{"formula": "BaGeSi", "sg": "P-6m2", "xc": "r2SCAN", "ρλ product along [001] [10⁻¹⁶ Ω m²]": 36.21}
{"formula": "CaRuRhP2", "sg": "I-4m2", "case": "on the lattice of SrRuRhP2", "xc": "PBEsol", "ρλ product along [001] [10⁻¹⁶ Ω m²]": 20.09}
{"formula": "Ti2HfMo2", "sg": "R-3m", "case": "on the lattice of Ti2TaMo2", "xc": "r2SCAN", "ρλ product along [001] [10⁻¹⁶ Ω m²]": 7.346}
{"formula": "BaAu2B2", "sg": "#139", "case": "in the BaRh2B2 lattice", "xc": "PBEsol", "ρλ product along [001] [10⁻¹⁶ Ω m²]": 23.70}
{"formula": "Cu2GaAl2", "sg": "#164", "xc": "r2SCAN", "ρλ product along [001] [10⁻¹⁶ Ω m²]": 15.75}
{"formula": "Mo2Ru", "sg": "#139", "case": "in the Ta2Ru lattice", "xc": "r2SCAN", "remark": "doubtful", "ρλ product along [001] [10⁻¹⁶ Ω m²]": 7.093}
{"formula": "NbO", "sg": "#221", "case": "+1% axial strain in the [111] direction", "xc": "r2SCAN", "ρλ product along [001] [10⁻¹⁶ Ω m²]": 11.23, "E_strain [meV atom⁻¹]": 1.199, "longitudinal stress in uniaxial tension (+) or compression (−) [GPa]": 3.086}
{"formula": "Mg4CuAl", "sg": "#97", "xc": "PBEsol", "ρλ product along [001] [10⁻¹⁶ Ω m²]": 11.33}
{"formula": "BaPdAlSi2", "sg": "#107", "xc": "r2SCAN", "ρλ product along [001] [10⁻¹⁶ Ω m²]": 17.67}
{"formula": "CaSc2Pt3", "sg": "#123", "xc": "r2SCAN", "ρλ product along [001] [10⁻¹⁶ Ω m²]": 10.26}
{"formula": "Sc3Cu2Al", "sg": "#123", "case": "in the Ti3Cu2Al lattice", "xc": "r2SCAN", "ρλ product along [001] [10⁻¹⁶ Ω m²]": 8.032}
{"formula": "Ta2VC2", "sg": "R-3m", "xc": "r2SCAN", "ρλ product along [001] [10⁻¹⁶ Ω m²]": 10.56}
{"formula": "Co2SnGe2", "sg": "P-3m1", "case": "on the lattice of Co2GaGe2", "xc": "PBEsol", "ρλ product along [001] [10⁻¹⁶ Ω m²]": 18.24}
{"formula": "HfZrLiAg", "sg": "P4mm", "xc": "PBEsol", "ρλ product along [001] [10⁻¹⁶ Ω m²]": 14.94}
{"formula": "Mo3GeSi2", "sg": "#123", "case": "in the Ru3GeSi2 lattice", "xc": "r2SCAN", "ρλ product along [001] [10⁻¹⁶ Ω m²]": 6.153}
{"formula": "BaAg2Al3", "sg": "P6/mmm", "xc": "r2SCAN", "ρλ product along [001] [10⁻¹⁶ Ω m²]": 15.84}